With DFT (r2SCAN), we obtain for FeBiO₃ (space group R3c) (remark: not the ground state) a net magnetic moment μ of 0.95 Bohr magnetons per atom. In experiments on FeBiO3 (perovskite), the saturation moment per atom is 0.01 μB (in a saturating field, 5 K, weak ferromagnetism of canted antiferromagnet, epitaxial film, SQUID magnetometry). With DFT (PBEsol), we obtain for YNaF₄ (space group R-3m) a mean atomic volume of 13.8 Å³ per atom.